Calculated properties

the orthorhombic Ti2ZnN(001) surface (Cmcm) (4.1 Å film) was studied in PBEsol, where its work function φ equals 3.7 eV. A neutral N interstitial in Y2IrGa (P4/mmm) (32-atom cell) was studied in PBEsol, where its maximum atomic displacement in the host lattice equals 0.470 Å. Silver on the platinum site in rhombohedral Sc4Pt2PdCu (R-3m) (1 in 8) was studied in HSE12s, where its N(E) within ~0.4 eV of EF equals 0.483 states/eV per atom. Within r2SCAN, the (010) surface of K2Sn3Te5 (C2/m) (9.0 Å film) is found to have a calculated electronic band gap of 0.2 eV. Within HSEsol, the rhombohedral Na5HCl4(11-20) surface (R-3m) (7.8 Å film) is found to have a calculated electronic band gap of 4.1 eV. A neutral vacancy on the oxygen sublattice (site 2 of 6) in orthorhombic Al4GeSiO10 (Amm2) (48-atom cell) was studied in HSE06, where its calculated widest gap in the density of states around EF equals 3.314 eV and its calculated HOMO-LUMO gap equals 3.314 eV. Within r2SCAN, a neutral vacancy on the tellurium sublattice in a sheet of HfZrS2Te2 (36-atom cell) is found to have a thickness between the outermost atoms of 3.968 Å, a mean radial shift ⟨Δr⟩ of the defect's first neighbours (negative if inward) of 0.392 Å and a maximum atomic displacement in the host lattice of 0.402 Å. the monoclinic Ag2InGaSe2Te2(100) surface (C2) (15.6 Å film) was studied in SOGGA, where its calculated electronic band gap equals 0.2 eV.